First-principles data

compound	space group	theory	result
TiNb3N4	No. 221	r2SCAN meta-GGA	single-crystal elastic constant C11 665 GPa; single-crystal elastic constant C12 146 GPa; single-crystal elastic constant C44 99.2 GPa
Sr2Sc2Si2O	No. 139	r2SCAN meta-GGA	strontium 4d density of states at the Fermi energy per eV per strontium atom 0.009; scandium 3d density of states at the Fermi energy per eV per scandium atom 0.057; silicon 3p density of states at the Fermi energy per eV per silicon atom 0.066; oxygen 2p density of states at the Fermi energy per eV per oxygen atom 0.008
AlVF6	R-3	r2SCAN+U	Curie point 1.8 K; T_MFA 2.3 K; Curie–Weiss θ 2.3 K; total magnon bandwidth W_mag 0.78 meV; stiffness constant D in the magnon dispersion E = Dq² 2.5 meV Å²; magnetic exchange stiffness (A_ex) 0.02 pJ/m
K3CoBr6	No. 14	r2SCAN+U+rVV10	Bader partial charge averaged over K sites 0.85 e; Bader partial charge averaged over Co sites 1.27 e; Bader partial charge averaged over Br sites -0.63 e
AuGeP	No. 5	r2SCAN meta-GGA	effective mass m_n* for electrons 12° away from the a axis 0.16 mₑ; electron effective mass at 12° from the normal to the ab plane 0.24 mₑ; electron effective mass along b 1.1 mₑ
RbYSi2O6	No. 15	r2SCAN meta-GGA	Bader volume averaged over Rb sites 21.8 Å^3; Bader volume averaged over Y sites 12.5 Å^3; Bader volume averaged over Si sites 2.9 Å^3; Bader volume averaged over O sites 15.9 Å^3
Sc4Ni5Zn	No. 123	r2SCAN meta-GGA	ρλ along the worst axis 12.7 ×10⁻¹⁶ Ω m²
C6H9Br2IN2	No. 2	HSE06 hybrid DFT	theoretical minimum vertical gap between the valence and conduction bands 3.10 eV; theoretical E_g^SOC 2.89 eV; theoretical smallest same-k valence-to-conduction gap with SOC 2.96 eV